Simulation summary

1. Au1 Fe2 (I4$_1$/amd): r2SCAN meta-GGA density ρ 12.12 g/cm3, energy above the convex hull of competing phases 89 meV atom⁻¹, cohesive energy (E$_{coh}$) 4.16 eV per atom, total density of states (TDOS) at E$_F$ 0.55 per eV per atom
2. Nb3 Os1 W1 (R$\bar{3}$m): r2SCAN meta-GGA V/N 16.6 Å³/atom
3. Cu4 Fe1 In3 Te8 (P$\bar{4}$): r2SCAN meta-GGA largest atomic magnetic moment 3.51 μB, magnetic polarization J 0.00 T, energy gain of the FM state over the most stable alternative spin configuration -83.5 meV per magnetic atom
4. Cu1 In1 Pt2 Sn2 Zr3 (Imm2): HSE06 hybrid DFT calculated band gap 0.68 eV
5. La5 Nb1 O12 Th1 (P1), (20$\bar{1}$) face: r2SCAN meta-GGA surface energy 0.79 J/m^2
6. In1 O2 Rb1 (P3$_1$21): r2SCAN+rVV10 V/N 19.7 Å³/atom
7. Ti2Ir3O10 (Cmmm): r2SCAN meta-GGA E$_f$ -1.87 eV per atom
8. Ba9 Bi2 S6 (P$\bar{3}$1m): r2SCAN+rVV10 shear modulus G 17 GPa, tensile modulus 44 GPa
9. Ag2 Ge1 O6 Te1 (R3): r2SCAN+rVV10 shear modulus G 19 GPa, tensile modulus 55 GPa
10. Rb1 Te3 (Cmcm), (100) face: r2SCAN+rVV10 work function Φ 3.91 eV
11. Cu3 Pr3 Sb4 (I$\bar{4}$3d): r2SCAN meta-GGA V/N 23.6 Å³/atom
12. P1 Tc1 (Pnma): r2SCAN meta-GGA density ρ 7.91 g/cm3, energy above the convex hull of competing phases -49 meV atom⁻¹, cohesive energy (E$_{coh}$) 5.46 eV per atom, total density of states (TDOS) at E$_F$ 0.69 per eV per atom
13. C2 Pt1 W3 (P$\bar{6}$m2), (20$\bar{2}$1) face: r2SCAN meta-GGA surface energy 3.18 J/m^2
14. Ag1 F7 Rh2 (Imma): r2SCAN meta-GGA density ρ 5.03 g/cm3, energy above the convex hull of competing phases 63 meV atom⁻¹, cohesive energy (E$_{coh}$) 3.62 eV per atom
15. Be1 Ru1 Ti2 (P4/mmm): r2SCAN meta-GGA magnetization M 0.00 Bohr magnetons per atom
16. Al1 Cr1 Mn2 (Fm$\bar{3}$m): r2SCAN meta-GGA E$_f$ -0.18 eV per atom
17. Hf8 N7 Pt2 (R$\bar{3}$m): r2SCAN meta-GGA density ρ 14.68 g/cm3, energy above the convex hull of competing phases 121 meV atom⁻¹, cohesive energy (E$_{coh}$) 7.30 eV per atom, total density of states (TDOS) at E$_F$ 0.30 per eV per atom
18. Cu2 In2 Ir1 Pt3 (Fmmm): r2SCAN meta-GGA E$_f$ -0.30 eV per atom
19. B2 Hf2 In1 (P$\bar{6}$m2): r2SCAN meta-GGA magnetization M 0.00 Bohr magnetons per atom
20. Bi1 Cl1 F7 Sb1 (P$\bar{1}$): HSEsol E$_f$ -2.22 eV per atom
21. Ga1 Ta1 Zn2 (P4/mmm): r2SCAN meta-GGA density ρ 10.67 g/cm3, energy above the convex hull of competing phases -4 meV atom⁻¹, cohesive energy (E$_{coh}$) 3.62 eV per atom, total density of states (TDOS) at E$_F$ 0.18 per eV per atom
22. Au2 Ir1 Zn1 Zr2 (Amm2), (100) face: DFT-LDA surface energy 1.48 J/m^2
23. Mg15 S12 Se2 Te1 (Imm2): r2SCAN meta-GGA V/N 18.6 Å³/atom
24. MgIn2SnN4 (I-4): r2SCAN+rVV10 V/N 14.6 Å³/atom